Relaxed structures from a DFT study of an O vacancy holding one H in amorphous In-Si oxide (In:Si = 5:1)

They can include metastable forms and reference structures, such as a clean host or a free molecule. Learned potentials proposed many of the starting structures, and made any amorphous part.

A periodic cell (HIn50O94Si10, charge -1), relaxed in HSE06:
155
Lattice="12.8257 0 0 0 12.8257 0 0 0 12.8257" pbc="T T T"
Si 4.186 1.997 0.128
In 10.017 5.522 0.21
O 8.108 6.344 0.219
O 12.419 3.663 0.317
O 4.511 7.838 0.346
In 6.595 4.893 0.424
In 3.243 9.707 0.41
In 10.296 12.347 0.579
In 12.554 7.995 0.671
O 10.831 1.46 0.756
O 2.728 1.705 0.778
In 6.966 11.04 0.77
O 4.923 3.181 1.078
O 0.49 6.088 1.175
O 2.34 11.448 1.193
O 10.539 7.614 1.276
O 3.01 5.075 1.404
In 8.245 8.004 1.597
O 0.548 0.691 1.952
Si 4.128 4.189 2.133
O 10.347 4.548 2.117
In 11.888 2.51 2.157
O 7.635 4.258 2.157
O 0.187 9.323 2.217
O 8.345 10.043 2.224
O 5.696 11.212 2.279
In 0.257 11.459 2.264
O 10.987 11.651 2.405
O 3.417 9.351 2.476
O 5.267 5.305 2.589
In 4.527 7.508 2.615
O 6.411 8.167 2.583
In 2.122 1.736 2.877
O 0.799 3.368 2.94
Si 8.977 4.872 2.897
In 1.375 5.353 2.95
O 8.858 6.503 3.017
In 3.753 11.469 2.999
O 3.603 3.376 3.408
O 2.668 6.993 3.417
In 10.816 7.306 3.378
O 3.811 0.638 3.511
In 1.663 8.985 3.592
In 9.639 10.844 3.701
O 12.712 6.686 3.784
In 6.546 9.903 3.753
O 10.902 2.031 3.862
O 1.638 11.256 3.933
In 6.567 4.502 4.086
O 8.665 4.362 4.408
O 10.275 9.001 4.418
O 7.778 11.281 4.638
O 4.729 10.482 4.666
O 4.846 7.502 4.998
In 4.286 1.877 5.113
O 1.921 1.452 5.188
O 1.686 5.154 5.194
O 5.998 3.035 5.332
O 7.428 8.254 5.258
Si 11.235 2.31 5.378
O 10.504 6.353 5.406
O 10.118 11.87 5.527
O 12.295 3.552 5.593
In 2.906 6.858 5.559
O 1.767 8.619 5.581
In 12.489 5.752 5.65
In 1.455 12.355 5.808
O 6.512 5.742 5.864
Si 6.218 7.376 5.868
O 11.895 0.921 6.048
In 1.516 3.28 6.087
O 9.93 2.79 6.224
In 9.445 8.278 6.173
O 12.611 11.192 6.234
In 9.349 4.909 6.364
Si 11.378 12.237 6.443
In 4.647 11.32 6.451
O 3.58 3.258 6.644
In 8.228 11.725 6.556
O 4.877 0.557 6.652
O 2.708 11.252 7.008
In 0.512 9.071 7.108
In 5.833 4.042 7.194
O 0.289 6.831 7.266
O 6.062 7.888 7.428
O 11.303 8.826 7.444
O 8.722 9.841 7.43
O 3.219 6.486 7.522
O 9.163 6.751 7.64
O 6.339 11.229 7.612
O 8.079 0.614 7.723
O 7.952 4.067 7.664
O 0.692 3.861 8.027
O 10.793 12.167 7.966
In 9.162 2.334 8.097
O 11.062 4.851 8.178
O 0.894 0.094 8.338
In 6.093 0.628 8.347
In 3.234 2.144 8.47
O 11.269 2.231 8.592
In 11.302 6.946 8.691
In 6.978 9.554 8.715
O 5.44 2.647 8.764
Si 12.037 3.673 8.752
In 1.706 5.736 8.764
In 10.402 10.204 8.796
O 5.742 5.477 8.921
In 4.54 7.288 8.851
O 1.449 9.588 8.921
In 7.751 6.152 9.012
In 2.227 11.564 9.081
H 4.175 11.84 9.261
In 12.063 0.336 9.486
O 2.966 4.179 9.549
O 0.232 6.745 9.826
O 5.119 9.081 9.755
O 10.389 8.389 9.946
O 8.567 10.751 9.957
O 8.529 2.236 10.095
O 7.462 7.951 10.143
O 11.929 11.06 10.143
O 6.427 12.777 10.245
O 12.384 3.688 10.345
O 8.764 4.984 10.281
O 3.007 7.028 10.284
In 5.051 4.034 10.422
In 1.292 8.336 10.554
In 8.454 12.816 10.721
O 10.509 0.534 10.931
In 1.697 3.106 10.886
Si 8.432 3.593 11.003
O 2.557 11.851 11.194
In 4.658 12.164 11.188
O 0.526 1.398 11.31
In 9.017 9.084 11.252
O 3.807 2.7 11.532
O 6.921 3.595 11.627
In 5.805 8.49 11.646
Si 11.863 10.598 11.691
In 11.332 2.358 11.788
O 12.556 9.148 11.774
O 1.517 4.974 11.887
O 5.069 5.511 11.939
O 11.744 6.027 12.09
O 9.583 3.581 12.164
O 10.35 10.441 12.271
O 5.084 10.458 12.329
In 3.157 6.323 12.363
O 1.924 8.159 12.593
In 1.487 0.121 12.72
O 5.031 0.672 12.739
Si 0.123 5.129 12.72
O 7.528 9.143 12.664
O 12.511 11.675 12.74
O 8.292 12.37 12.771

A periodic cell (HIn50O94Si10, charge +1), relaxed in r2SCAN:
155
Lattice="12.8257 0 0 0 12.8257 0 0 0 12.8257" pbc="T T T"
O 5.075 0.712 0.075
Si 4.198 2.036 0.163
In 9.999 5.566 0.218
O 8.082 6.375 0.202
O 12.467 3.639 0.336
O 4.503 7.83 0.366
In 3.225 9.633 0.406
In 6.582 4.92 0.466
In 10.23 12.391 0.523
In 12.524 7.963 0.617
O 10.809 1.488 0.8
O 2.707 1.77 0.762
In 6.962 11.018 0.81
O 4.93 3.226 1.09
O 2.391 11.46 1.056
O 0.461 6.068 1.226
O 10.507 7.621 1.243
O 2.99 5.064 1.419
In 8.243 8.011 1.612
O 0.549 0.675 1.915
O 10.401 4.548 2.136
In 11.827 2.562 2.206
Si 4.126 4.21 2.16
O 7.673 4.279 2.169
O 0.123 9.32 2.151
In 0.195 11.442 2.183
O 8.336 10.057 2.263
O 5.688 11.208 2.321
O 10.942 11.685 2.354
O 3.334 9.323 2.473
O 5.269 5.326 2.598
O 6.416 8.171 2.601
In 4.53 7.527 2.652
In 2.09 1.734 2.871
Si 9.024 4.876 2.917
O 0.765 3.365 3.004
In 1.377 5.344 2.974
O 8.891 6.511 3.031
In 3.725 11.423 2.95
O 3.591 3.37 3.42
O 2.683 6.958 3.438
In 10.838 7.379 3.364
O 3.752 0.588 3.531
In 1.545 8.857 3.557
In 9.633 10.91 3.71
O 12.782 6.859 3.812
In 6.564 9.909 3.79
O 1.601 11.194 3.833
O 10.873 1.984 3.904
In 6.606 4.544 4.089
O 8.71 4.348 4.422
O 10.302 9.063 4.427
O 4.674 10.421 4.658
O 7.762 11.346 4.675
O 4.862 7.496 5.003
In 4.284 1.92 5.065
O 1.912 1.448 5.186
O 1.663 5.161 5.202
O 5.992 3.085 5.335
O 7.431 8.31 5.261
Si 11.207 2.311 5.413
O 10.503 6.384 5.385
O 12.248 3.579 5.6
In 12.474 5.771 5.628
In 2.913 6.87 5.575
O 1.833 8.691 5.583
O 10.168 11.868 5.562
In 1.525 12.284 5.614
O 6.589 5.785 5.877
Si 6.235 7.408 5.876
O 11.916 0.959 6.115
In 1.475 3.275 6.069
In 9.447 8.3 6.165
O 9.899 2.779 6.266
O 12.691 11.245 6.33
In 9.348 4.924 6.372
In 4.694 11.379 6.375
Si 11.418 12.266 6.484
O 4.903 0.617 6.614
O 3.556 3.284 6.635
In 8.262 11.748 6.594
In 0.46 9.014 7.039
O 2.761 11.436 7.087
In 5.806 4.116 7.181
O 0.299 6.819 7.263
O 6.065 7.915 7.44
O 11.273 8.82 7.437
O 8.704 9.851 7.446
O 3.257 6.409 7.516
O 7.926 4.106 7.694
O 9.184 6.764 7.656
O 6.308 11.289 7.651
O 8.145 0.577 7.876
O 10.81 12.172 8.005
In 9.133 2.39 8.147
O 0.682 3.781 8.058
O 11.046 4.817 8.184
In 6.116 0.673 8.307
In 3.34 2.178 8.441
O 0.782 0.153 8.468
H 1.355 0.94 8.591
O 11.233 2.212 8.671
In 1.708 5.687 8.741
In 11.264 6.922 8.696
In 6.952 9.583 8.733
O 5.448 2.672 8.758
Si 12.022 3.657 8.791
In 4.525 7.322 8.849
In 10.384 10.197 8.806
O 5.72 5.495 8.931
O 1.411 9.498 8.876
In 7.745 6.151 9.015
In 2.091 11.427 9.055
O 2.961 4.1 9.547
In 11.874 0.353 9.619
O 0.197 6.652 9.822
O 5.064 9.141 9.766
O 10.391 8.395 9.965
O 8.539 10.763 9.971
O 8.494 2.231 10.146
O 11.985 11.084 10.134
O 7.431 7.956 10.152
O 6.286 12.761 10.215
O 8.765 4.979 10.296
O 2.986 6.977 10.265
O 12.372 3.692 10.387
In 5.073 4.053 10.444
In 1.259 8.245 10.54
In 8.351 12.823 10.696
In 1.692 3.114 10.947
Si 8.409 3.604 11.046
O 2.698 11.945 10.955
O 10.412 0.512 11.087
O 0.521 1.37 11.268
In 9.008 9.078 11.278
In 4.708 12.209 11.392
O 3.842 2.655 11.516
In 5.809 8.456 11.648
O 6.897 3.602 11.663
O 12.555 9.138 11.724
Si 11.881 10.596 11.685
In 11.299 2.405 11.846
O 1.52 4.987 11.9
O 5.076 5.549 11.934
O 11.761 6.032 12.106
O 9.555 3.605 12.217
O 10.362 10.459 12.254
In 3.159 6.308 12.388
O 5.083 10.43 12.376
O 1.884 8.095 12.594
In 1.48 0.161 12.72
O 7.522 9.143 12.685
O 12.558 11.669 12.716
O 8.21 12.378 12.745
Si 0.129 5.122 12.753

A periodic cell (HIn50O94Si10, charge +1), relaxed in HSE06:
155
Lattice="12.8257 0 0 0 12.8257 0 0 0 12.8257" pbc="T T T"
O 5.097 0.751 0.055
Si 4.2 2.055 0.167
In 10.003 5.541 0.218
O 8.091 6.339 0.222
O 12.436 3.677 0.343
O 4.525 7.833 0.335
In 6.586 4.89 0.438
In 3.26 9.636 0.397
In 10.249 12.397 0.543
In 12.517 7.983 0.649
O 10.854 1.481 0.805
O 2.728 1.757 0.782
In 7.002 10.993 0.822
O 2.457 11.466 1.029
O 4.923 3.249 1.094
O 0.477 6.102 1.193
O 10.517 7.605 1.275
O 2.99 5.091 1.431
In 8.231 7.986 1.611
O 0.584 0.643 1.923
O 10.346 4.522 2.125
In 11.809 2.603 2.211
Si 4.113 4.221 2.168
O 7.624 4.271 2.171
O 0.178 9.328 2.166
In 0.193 11.442 2.193
O 8.349 10.021 2.265
O 5.734 11.235 2.32
O 10.942 11.664 2.361
O 3.395 9.345 2.459
O 5.24 5.333 2.641
O 6.403 8.183 2.594
In 4.529 7.517 2.654
In 2.086 1.744 2.877
Si 8.976 4.862 2.908
In 3.772 11.457 2.919
O 0.765 3.375 2.965
In 1.358 5.364 2.961
O 8.867 6.494 3.025
O 3.584 3.359 3.412
O 2.659 6.997 3.431
In 10.804 7.338 3.385
O 3.735 0.591 3.561
In 1.627 8.937 3.557
In 9.643 10.87 3.712
O 12.716 6.749 3.792
In 6.562 9.907 3.786
O 1.629 11.202 3.819
O 10.877 2.005 3.905
In 6.574 4.538 4.098
O 8.668 4.351 4.417
O 10.282 9.026 4.437
O 4.691 10.461 4.648
O 7.786 11.307 4.671
O 4.837 7.499 5.012
In 4.278 1.918 5.08
O 1.88 1.449 5.183
O 1.665 5.16 5.192
O 5.969 3.09 5.344
O 7.411 8.293 5.272
Si 11.209 2.323 5.413
O 10.483 6.369 5.41
O 12.265 3.574 5.595
In 12.461 5.75 5.626
In 2.889 6.868 5.568
O 1.788 8.672 5.576
O 10.175 11.843 5.561
In 1.541 12.283 5.598
O 6.547 5.778 5.881
Si 6.209 7.401 5.882
O 11.884 0.966 6.119
In 1.48 3.28 6.072
In 9.429 8.289 6.177
O 9.914 2.814 6.265
O 12.706 11.272 6.315
In 9.322 4.927 6.365
In 4.705 11.395 6.37
Si 11.419 12.266 6.476
O 4.93 0.616 6.612
O 3.539 3.262 6.636
In 8.265 11.738 6.58
In 0.456 8.983 7.06
O 2.776 11.457 7.077
In 5.832 4.101 7.191
O 0.269 6.806 7.253
O 6.041 7.914 7.44
O 11.271 8.82 7.441
O 8.701 9.85 7.449
O 3.211 6.456 7.521
O 6.311 11.279 7.642
O 7.931 4.09 7.681
O 9.162 6.758 7.662
O 8.131 0.601 7.791
O 10.818 12.157 7.998
In 9.138 2.383 8.129
O 0.671 3.797 8.053
O 11.043 4.825 8.223
In 6.132 0.677 8.304
In 3.334 2.172 8.445
O 0.78 0.144 8.527
H 1.343 0.93 8.649
O 11.227 2.216 8.679
In 1.699 5.688 8.747
In 11.261 6.922 8.7
In 6.944 9.574 8.716
O 5.442 2.672 8.754
Si 12.021 3.659 8.8
In 4.514 7.309 8.848
In 10.383 10.191 8.8
O 5.723 5.495 8.93
O 1.401 9.514 8.883
In 7.739 6.165 9.032
In 2.116 11.431 9.042
O 2.95 4.1 9.546
In 11.85 0.339 9.614
O 0.205 6.682 9.804
O 5.075 9.117 9.759
O 10.381 8.399 9.956
O 8.55 10.78 9.969
O 8.488 2.212 10.122
O 7.438 7.976 10.146
O 11.955 11.078 10.15
O 6.307 12.764 10.207
O 8.734 4.961 10.282
O 2.984 6.979 10.264
O 12.388 3.672 10.389
In 5.06 4.049 10.437
In 1.261 8.256 10.546
In 8.357 12.819 10.731
O 2.751 11.952 10.918
In 1.698 3.119 10.953
Si 8.406 3.582 11.025
O 10.417 0.527 11.091
O 0.548 1.384 11.312
In 9.016 9.107 11.264
In 4.734 12.231 11.4
O 3.828 2.674 11.528
O 6.897 3.582 11.646
In 5.821 8.492 11.638
O 12.549 9.131 11.745
Si 11.88 10.591 11.698
In 11.322 2.403 11.853
O 1.518 4.99 11.902
O 5.061 5.511 11.945
O 11.741 6.035 12.1
O 9.562 3.588 12.183
O 10.366 10.464 12.274
In 3.163 6.321 12.376
O 5.12 10.451 12.371
O 1.916 8.13 12.571
In 1.495 0.161 12.74
Si 0.122 5.144 12.738
O 7.544 9.128 12.679
O 12.577 11.654 12.724
O 8.235 12.367 12.768

A periodic cell (HIn50O94Si10, charge +1), relaxed in r2SCAN:
155
Lattice="12.8257 0 0 0 12.8257 0 0 0 12.8257" pbc="T T T"
O 5.155 0.646 0.035
Si 4.255 1.945 0.214
In 9.975 5.597 0.153
O 8.037 6.378 0.202
O 12.403 3.683 0.3
O 4.561 7.773 0.295
In 3.283 9.564 0.346
In 6.548 4.907 0.474
In 12.514 7.96 0.498
In 10.281 12.356 0.468
O 10.81 1.455 0.796
In 6.924 11.109 0.776
O 2.819 1.617 0.9
O 4.985 3.151 1.128
O 2.487 11.356 1.078
O 0.436 6.087 1.219
O 10.49 7.636 1.165
O 2.944 4.91 1.443
In 8.244 8.031 1.587
O 0.565 0.517 1.853
O 10.36 4.58 2.123
O 0.066 9.178 2.135
In 0.164 11.314 2.147
In 11.648 2.65 2.219
Si 4.098 4.078 2.189
O 7.627 4.393 2.214
O 8.303 10.084 2.274
O 5.689 11.274 2.344
O 10.916 11.6 2.303
O 3.33 9.168 2.414
O 6.412 8.118 2.581
O 5.166 5.242 2.681
In 4.534 7.45 2.764
In 1.937 1.672 2.886
O 0.649 3.353 2.881
Si 9.006 4.959 2.926
In 3.692 11.275 2.922
In 1.336 5.289 2.966
O 8.958 6.594 3.046
In 10.919 7.456 3.301
O 3.583 3.114 3.385
O 2.674 6.845 3.507
In 1.538 8.725 3.543
In 6.612 9.891 3.734
In 9.614 10.942 3.725
O 1.547 10.952 3.741
O 10.672 1.969 3.879
O 12.806 6.859 3.868
O 3.421 0.259 4.036
In 6.586 4.671 4.159
O 8.69 4.428 4.429
O 10.326 9.088 4.402
O 4.679 10.222 4.605
O 7.74 11.364 4.718
O 1.12 1.339 4.816
O 4.883 7.319 5.018
In 4.344 1.872 5.085
O 1.625 4.934 5.133
O 7.427 8.371 5.255
In 1.617 12.267 5.33
Si 10.991 2.33 5.388
O 10.542 6.424 5.449
O 5.703 3.391 5.451
O 12.014 3.619 5.54
O 2.03 8.753 5.569
O 10.203 11.779 5.615
In 12.495 5.736 5.678
In 2.825 6.722 5.663
Si 6.262 7.434 5.879
In 1.196 3.04 5.958
O 6.797 5.864 5.96
In 9.488 8.297 6.131
O 11.675 1.049 6.19
O 9.682 2.812 6.238
In 4.933 11.386 6.158
O 5.384 0.561 6.336
O 12.81 11.384 6.339
In 9.303 4.992 6.398
Si 11.46 12.296 6.484
O 3.08 2.52 6.619
In 8.277 11.765 6.642
O 0.913 6.761 7.005
In 0.608 8.936 7.006
O 2.93 11.72 7.005
In 5.811 4.322 7.314
O 3.636 5.929 7.422
O 6.035 7.964 7.421
O 11.431 8.709 7.449
O 8.788 9.833 7.421
H 3.138 12.603 7.373
O 9.185 6.832 7.722
O 6.335 11.233 7.654
O 7.942 4.198 7.816
O 0.62 3.783 7.95
O 8.151 0.543 8.012
O 10.925 12.149 8.039
In 9.084 2.404 8.161
O 11.067 4.894 8.151
In 6.042 0.683 8.32
O 1.124 0.524 8.631
In 3.184 1.871 8.587
O 11.181 2.287 8.616
In 1.821 5.521 8.629
O 5.394 2.733 8.69
In 6.982 9.546 8.71
In 10.468 10.199 8.736
Si 12.011 3.696 8.758
In 11.151 6.93 8.81
In 4.551 7.26 8.814
O 1.597 9.486 8.802
O 5.803 5.535 9.124
In 7.821 6.145 9.135
In 1.743 11.49 9.231
In 12.051 0.506 9.511
O 2.868 3.822 9.523
O 0.229 6.639 9.567
O 5.093 9.045 9.777
O 8.609 10.786 9.888
O 10.46 8.492 9.992
O 2.964 6.802 10.115
O 12.348 11.175 10.077
O 8.56 2.273 10.183
O 7.525 7.999 10.171
O 6.336 12.762 10.214
O 12.379 3.676 10.35
O 8.91 5.03 10.422
In 1.319 8.153 10.42
In 5.056 3.925 10.46
In 8.427 0.01 10.595
O 10.525 0.505 10.982
In 1.646 3.094 11.077
Si 8.468 3.623 11.099
O 2.659 11.851 11.074
In 9.042 9.202 11.267
In 4.694 12.194 11.292
O 0.532 1.383 11.413
O 3.806 2.584 11.598
In 5.883 8.476 11.648
O 12.642 9.118 11.599
Si 12.049 10.616 11.588
O 6.936 3.634 11.653
In 11.307 2.366 11.84
O 1.497 5.018 11.887
O 4.984 5.374 11.976
O 11.771 6.084 12.049
O 10.496 10.536 12.074
O 9.571 3.581 12.303
O 5.136 10.441 12.345
In 3.17 6.261 12.406
O 1.932 8.037 12.48
Si 0.105 5.149 12.741
O 7.576 9.205 12.691
O 12.675 11.577 12.732
O 8.279 12.332 12.66
In 1.556 0.087 12.767

A periodic cell (HIn50O94Si10, charge +1), relaxed in HSE06:
155
Lattice="12.8257 0 0 0 12.8257 0 0 0 12.8257" pbc="T T T"
O 5.179 0.706 0.027
In 9.991 5.571 0.149
Si 4.258 1.982 0.23
O 8.06 6.335 0.22
O 4.578 7.801 0.19
O 12.36 3.721 0.308
In 6.562 4.875 0.441
In 3.33 9.549 0.356
In 12.51 7.964 0.525
In 10.288 12.368 0.495
O 10.858 1.451 0.801
In 6.955 11.076 0.783
O 2.839 1.621 0.92
O 2.581 11.353 1.049
O 4.981 3.187 1.152
O 0.448 6.1 1.202
O 10.501 7.616 1.193
O 2.958 4.95 1.471
In 8.221 8.002 1.577
O 0.623 0.471 1.869
O 10.307 4.57 2.111
O 0.098 9.188 2.139
In 11.62 2.708 2.214
Si 4.091 4.1 2.222
O 7.582 4.383 2.217
In 0.153 11.309 2.154
O 8.307 10.041 2.272
O 5.715 11.269 2.333
O 10.911 11.593 2.314
O 3.369 9.159 2.418
O 6.383 8.128 2.561
O 0.641 3.366 2.848
O 5.137 5.249 2.773
In 1.929 1.693 2.888
Si 8.96 4.956 2.918
In 4.532 7.444 2.867
In 3.721 11.297 2.904
In 1.327 5.303 2.958
O 8.926 6.585 3.04
In 10.884 7.426 3.31
O 3.575 3.113 3.396
O 2.642 6.872 3.534
In 1.57 8.765 3.536
In 6.606 9.884 3.727
In 9.616 10.902 3.721
O 1.569 10.966 3.717
O 12.757 6.804 3.837
O 10.686 1.997 3.871
O 3.424 0.263 4.026
In 6.571 4.607 4.173
O 8.667 4.431 4.425
O 10.302 9.055 4.409
O 4.694 10.254 4.597
O 7.756 11.328 4.696
O 1.164 1.369 4.836
In 4.321 1.854 5.1
O 1.617 4.946 5.128
O 4.845 7.35 5.064
O 7.408 8.33 5.257
In 1.608 12.277 5.301
Si 11.009 2.335 5.38
O 5.735 3.317 5.468
O 12.036 3.614 5.547
O 10.525 6.411 5.456
O 1.971 8.753 5.569
O 10.19 11.772 5.602
In 12.481 5.731 5.652
In 2.763 6.743 5.679
O 6.733 5.826 5.95
Si 6.242 7.407 5.894
In 1.219 3.065 5.98
In 9.459 8.28 6.133
O 11.664 1.038 6.168
O 9.708 2.824 6.231
In 4.894 11.383 6.174
O 12.798 11.388 6.278
O 5.348 0.544 6.358
In 9.325 4.978 6.394
Si 11.453 12.286 6.457
O 3.095 2.549 6.632
In 8.263 11.754 6.611
O 0.831 6.768 7.001
In 0.594 8.932 7.035
O 2.9 11.718 6.97
In 5.91 4.244 7.319
O 6.056 7.923 7.439
O 8.775 9.831 7.41
H 3.09 12.583 7.376
O 3.528 6.034 7.457
O 11.418 8.72 7.45
O 6.333 11.213 7.626
O 9.181 6.824 7.72
O 7.988 4.181 7.801
O 8.134 0.554 7.926
O 0.615 3.809 7.956
O 10.938 12.126 8.017
In 9.101 2.377 8.14
O 11.067 4.907 8.185
In 6.053 0.663 8.318
O 1.078 0.49 8.648
In 3.226 1.862 8.586
O 11.185 2.294 8.611
In 1.798 5.539 8.649
O 5.437 2.722 8.705
In 6.975 9.535 8.676
In 10.45 10.197 8.717
Si 12.013 3.702 8.766
In 11.163 6.947 8.797
In 4.545 7.248 8.822
O 1.567 9.506 8.829
O 5.806 5.517 9.085
In 7.812 6.167 9.129
In 1.724 11.501 9.286
In 12.021 0.492 9.491
O 2.874 3.821 9.516
O 0.234 6.671 9.571
O 5.102 9.041 9.738
O 8.632 10.812 9.883
O 10.451 8.504 9.976
O 2.963 6.813 10.14
O 7.534 8.026 10.15
O 12.344 11.179 10.106
O 8.549 2.255 10.152
O 6.358 12.752 10.208
O 12.393 3.658 10.351
O 8.861 5.021 10.405
In 1.32 8.165 10.445
In 5.053 3.922 10.45
In 8.431 0.011 10.636
O 10.53 0.527 10.974
In 1.668 3.094 11.069
Si 8.465 3.603 11.072
O 2.695 11.893 11.075
In 9.056 9.234 11.25
In 4.718 12.237 11.318
O 0.568 1.403 11.463
O 3.804 2.622 11.621
O 6.939 3.6 11.643
In 5.899 8.534 11.604
O 12.624 9.111 11.624
Si 12.053 10.617 11.611
In 11.345 2.358 11.844
O 1.506 5.005 11.901
O 4.986 5.347 11.979
O 11.768 6.094 12.05
O 10.502 10.557 12.096
O 9.589 3.567 12.254
O 5.189 10.476 12.327
In 3.186 6.278 12.38
O 1.945 8.056 12.483
Si 0.107 5.163 12.732
O 7.605 9.186 12.675
O 8.296 12.327 12.687
In 1.588 0.081 12.788
O 12.706 11.561 12.751

A periodic cell (HIn50O94Si10, charge +1), relaxed in r2SCAN:
155
Lattice="12.8257 0 0 0 12.8257 0 0 0 12.8257" pbc="T T T"
O 5.199 0.708 0.061
Si 4.265 1.985 0.177
In 9.935 5.625 0.183
O 7.986 6.391 0.199
O 12.527 3.658 0.322
O 4.6 7.763 0.336
In 6.522 4.883 0.404
In 3.331 9.566 0.399
In 10.254 12.407 0.447
In 12.481 8.013 0.53
O 10.746 1.518 0.8
O 2.803 1.659 0.813
In 6.983 11.069 0.829
O 2.551 11.418 1.046
O 4.946 3.214 1.091
O 10.468 7.646 1.197
O 0.391 6.132 1.257
O 2.914 4.949 1.482
In 8.219 8.031 1.636
O 0.532 0.641 1.783
O 7.592 4.32 2.137
O 10.345 4.588 2.062
O 0.113 9.268 2.099
In 11.877 2.402 2.24
Si 4.072 4.105 2.211
In 0.187 11.405 2.159
O 8.345 10.081 2.291
O 10.935 11.683 2.298
O 5.716 11.287 2.354
O 3.35 9.2 2.454
O 6.402 8.204 2.637
O 5.147 5.25 2.735
In 2.084 1.57 2.827
Si 8.975 4.89 2.857
In 4.562 7.476 2.857
In 1.325 5.375 2.985
O 8.881 6.527 3.036
In 3.743 11.266 2.992
O 0.768 3.333 3.052
In 10.857 7.346 3.34
O 3.621 3.095 3.388
In 1.513 8.781 3.544
O 2.688 6.912 3.55
In 9.684 10.926 3.731
O 1.563 11.02 3.746
In 6.605 9.965 3.819
O 3.464 0.31 3.903
O 10.738 1.957 3.875
O 12.781 6.884 3.906
In 6.571 4.496 4.106
O 8.677 4.306 4.345
O 10.342 9.048 4.392
O 1.015 1.143 4.647
O 4.721 10.352 4.688
O 7.83 11.41 4.651
In 4.451 1.656 5.129
O 1.594 5.052 5.133
O 4.914 7.386 5.149
O 7.468 8.361 5.292
Si 11.006 2.324 5.393
In 1.201 3.046 5.372
O 10.497 6.372 5.409
O 5.752 3.225 5.472
O 12.026 3.614 5.546
In 1.678 12.229 5.451
O 1.985 8.823 5.559
In 2.807 6.815 5.704
O 10.205 11.72 5.688
O 6.825 5.763 5.832
In 12.459 5.75 5.782
Si 6.357 7.357 5.906
O 11.658 1.041 6.212
O 9.692 2.828 6.218
In 9.526 8.293 6.154
O 2.954 2.482 6.342
In 9.172 4.979 6.311
O 5.176 0.23 6.418
O 12.797 11.373 6.418
Si 11.446 12.294 6.531
In 4.553 10.802 6.639
In 8.177 11.707 6.613
O 0.911 6.834 7.04
In 0.589 9.036 7.022
O 2.752 11.712 7.16
In 5.716 4.257 7.291
O 3.605 5.891 7.4
O 11.412 8.701 7.443
H 4.067 9.097 7.45
O 8.808 9.822 7.442
O 6.351 7.672 7.542
O 7.849 4.114 7.747
O 9.214 6.764 7.707
O 6.346 11.114 7.696
O 8.107 0.534 7.949
O 0.74 3.683 7.94
In 9.09 2.377 8.118
O 11.267 4.927 8.058
O 10.958 12.196 8.11
In 5.993 0.648 8.22
In 2.56 2.315 8.299
O 11.2 2.308 8.617
O 5.007 2.592 8.577
O 1.213 0.744 8.731
Si 12.101 3.681 8.725
In 1.784 5.617 8.658
In 4.472 7.433 8.651
In 10.475 10.229 8.728
In 11.125 6.922 8.835
In 7.066 9.506 8.781
O 1.496 9.559 8.848
In 7.69 6.186 9.026
O 5.697 5.458 9.067
In 1.846 11.588 9.069
In 12.076 0.563 9.583
O 2.774 3.926 9.626
O 0.2 6.677 9.625
O 5.201 9.015 9.837
O 8.624 10.809 9.919
O 10.499 8.541 9.994
O 8.523 2.267 10.123
O 2.968 6.903 10.065
O 12.443 11.29 10.121
O 6.269 0.023 10.157
O 8.847 5.025 10.243
O 7.619 7.968 10.226
O 12.416 3.682 10.337
In 4.968 3.912 10.382
In 1.306 8.214 10.434
In 8.391 0.038 10.57
O 2.767 12.055 10.913
O 10.498 0.563 11.009
Si 8.429 3.657 10.99
In 1.616 3.141 11.241
In 9.097 9.224 11.302
O 0.501 1.404 11.434
In 4.777 12.182 11.387
O 3.794 2.558 11.542
O 6.898 3.646 11.554
O 12.635 9.158 11.621
Si 12.097 10.678 11.598
In 5.946 8.409 11.682
In 11.271 2.44 11.858
O 1.492 5.109 11.92
O 4.941 5.358 11.933
O 11.737 6.062 12.079
O 10.536 10.607 12.069
O 9.539 3.652 12.197
In 3.186 6.323 12.387
O 5.173 10.417 12.381
O 1.954 8.087 12.491
O 8.25 12.337 12.633
In 1.603 0.079 12.679
O 7.62 9.199 12.714
Si 0.098 5.183 12.783
O 12.732 11.606 12.761
